Si-N bond breaking by H2O (H₃PO₄-assisted, aqueous, Si3N4 cluster model Si(NH₂)(OH)₂-N(SiH₃)₂) (3 further explicit waters, etchant at 1 mol/L, associative path) was studied in r²SCAN-D4/SMD//B3LYP-D4 (remark: this method missed its lab check; the change with temperature is unreliable; ωB97M-V's Si-N barriers are far below those from measured etch rates), where its log10 of the pseudo-first-order Eyring rate constant per bond in s⁻¹ at 80 °C and 1 mol/L etchant equals 7.9 and its log10 of the pseudo-first-order Eyring rate constant per bond in s⁻¹ at 160 °C and 1 mol/L etchant equals 7.6.
Within PBE0-D3(BJ)/SMD//B3LYP-D4, the aqueous cleavage of the Si-N bond of Si(OSiH3)2(NH2)-NHSiH3 (a cluster model of silicon oxynitride) by water (3 further explicit waters, in pure water, associative path) (remark: this method missed its lab check; the change with temperature is unreliable; ωB97M-V's Si-N barriers are far below those from measured etch rates) is found to have a log10 k (Eyring, per bond, k in s⁻¹, 80 °C, pure water) of -0.4 and a log10 k (Eyring, per bond, k in s⁻¹, 160 °C, pure water) of 0.0.
Within r²SCAN-D4/SMD//B3LYP-D4, the aqueous cleavage of the Si-N bond of Si(CH3)(NH2)2-NHSiH3 (a cluster model of SiCN) by H3PO4 (3 further explicit waters, etchant at 1 mol/L, associative path) (remark: this method missed its lab check; the change with temperature is unreliable; probably overstates the barrier, as another protonated group would leave first; ωB97M-V's Si-N barriers are far below those from measured etch rates) is found to have a log10 of the pseudo-first-order Eyring rate constant per bond in s⁻¹ at 80 °C and 1 mol/L etchant of 5.8 and a log10 of the pseudo-first-order Eyring rate constant per bond in s⁻¹ at 160 °C and 1 mol/L etchant of 6.9.
Within PBE0-D3(BJ)/SMD//B3LYP-D4, the aqueous cleavage of the Si-O bond of Si(OH)-O at a corner of the cube Si8O12, whose other corners bear H (a cluster model of SiO2) by H3PO4 (3 further explicit waters, etchant at 1 mol/L, associative path) (remark: this method missed its lab check; the change with temperature is unreliable) is found to have a log10 of the pseudo-first-order Eyring rate constant per bond in s⁻¹ at 80 °C and 1 mol/L etchant of -0.9 and a log10 of the pseudo-first-order Eyring rate constant per bond in s⁻¹ at 160 °C and 1 mol/L etchant of -0.4.
Si nitride Si-N bond cleavage by F⁻ (Si(NHSiH₃)₃-NH₂ cluster, water as solvent) (3 further explicit waters, etchant at 1 mol/L, associative path) was studied in PBE0-D3(BJ)/SMD//B3LYP-D4 (remark: this method missed its lab check; the change with temperature is unreliable; ωB97M-V's Si-N barriers are far below those from measured etch rates), where its log10 of the pseudo-first-order Eyring rate constant per bond in s⁻¹ at 80 °C and 1 mol/L etchant equals 1.6.
Within LC-ωPBE-D3(BJ)/SMD//B3LYP-D4, the reaction in water in which the HO₂⁻ anion oxidizes the Ge–H bond of the Ge cluster model Ge(GeH₃)(OH)₂-H (3 further explicit waters, etchant at 1 mol/L, multistep oxidation) (remark: this method missed its lab check; the change with temperature is unreliable; ωB97M-V's barriers for Ge and SiGe are far above those from measured etch rates) is found to have a log10 of the pseudo-first-order Eyring rate constant per bond in s⁻¹ at 80 °C and 1 mol/L etchant of -8.1.
the aqueous cleavage of the Ge-Ge bond of GeH2(GeH3)-GeH3 (a cluster model of germanium) by water (helped by ethylenediamine) (3 further explicit waters, etchant at 1 mol/L, direct path with no adduct) was studied in PBE0-D3(BJ)/SMD//B3LYP-D4 (remark: this method missed its lab check; the change with temperature is unreliable; ωB97M-V's barriers for Ge and SiGe are far above those from measured etch rates), where its log10 of the pseudo-first-order Eyring rate constant per bond in s⁻¹ at 80 °C and 1 mol/L etchant equals -6.3.
the cleavage of the Zr-O bond in Zr(OH)₃-OSi(OH)₃ (a model cluster for Zr silicate) by aqueous HCl (3 further explicit waters, etchant at 1 mol/L, its parts already together, a path on which the metal first binds the new group) was studied in PBE0-D3(BJ)/SMD//B3LYP-D4 (remark: this method missed its lab check; the change with temperature is unreliable; the vibrations don't confirm a saddle; the metal has fewer neighbors than in many solids, so may react far more easily than its film; the metal may hold too few waters; ωB97M-V's barriers on metals are below measured ones; forms with a further bridge, which can be much lower, were left out), where its per-bond log10 TST rate (rate in s⁻¹) for 1 M preassociated etchant at T = 80 °C equals 3.7.